Computed values

BeMnF6 [C2] | r2SCAN | total magnetic moment per atom: 0.00 Bohr magnetons per atom
CaTiC [Cmme] | r2SCAN | total magnetic moment per atom: 0.00 Bohr magnetons per atom
V2ZnSn2 [Amm2] | r2SCAN | total magnetic moment per atom: 0.00 Bohr magnetons per atom
CoSn2O2F3 [P2_1/c] | r2SCAN+U+rVV10 | total magnetic moment per atom: 0.00 Bohr magnetons per atom
BaTi5GaN2 [I4mm] | r2SCAN (remark: the magnetic order is undecided) | total magnetic moment per atom: 0.02 Bohr magnetons per atom
Ti2VCoZnSi [Pmmn] | r2SCAN (remark: the magnetic order is undecided) | total magnetic moment per atom: 0.21 Bohr magnetons per atom
Ca4HfAs4 [P-3] | r2SCAN | total magnetic moment per atom: 0.00 Bohr magnetons per atom
BiNbO4 [Cc] | r2SCAN | total magnetic moment per atom: 0.00 Bohr magnetons per atom
In2GeSe5 [Pc] | r2SCAN+rVV10 | total magnetic moment per atom: 0.00 Bohr magnetons per atom
BaMgAsF [R-3m] | r2SCAN+rVV10 | total magnetic moment per atom: 0.00 Bohr magnetons per atom
ZrMoO4 [P21/c] | r2SCAN | total magnetic moment per atom: 0.00 Bohr magnetons per atom
LaMoGa [P4/nmm] | r2SCAN | total magnetic moment per atom: 0.00 Bohr magnetons per atom
LiSbSe2 [C2/c] | r2SCAN+rVV10 | total magnetic moment per atom: 0.00 Bohr magnetons per atom
Cu2CoSbO5 [Cm] | r2SCAN+U+rVV10 | total magnetic moment per atom: 0.03 Bohr magnetons per atom
Er2LuC2 [P-3m1] | r2SCAN (remark: 4f moments left out; the magnetic order is undecided) | total magnetic moment per atom: 0.12 Bohr magnetons per atom
FeNbO2F4 [P1] | r2SCAN+U+rVV10 | total magnetic moment per atom: 0.00 Bohr magnetons per atom